{"compound": "unsupported 6-cation-layer (100) slab cleaved from ferroelectric o-ZrO₂ (Pca21)", "system": "polar axis c, 1×2 cell, bare, doped with 2 Sc for Zr and 1 O vacancy per 51 Å² cell, dopants in the outermost cation layer", "method": "r²SCAN+rVV10", "remark": "not checked against measurements; the doped film is only metastable", "ΔE_sol for host + bixbyite Sc₂O₃ → Sc-doped host + monoclinic ZrO₂ [eV per Sc]": 0.068, "vacuum-level offset of the doped film minus that of the undoped film (dopant-side face relative to the opposite face) [eV]": -0.27}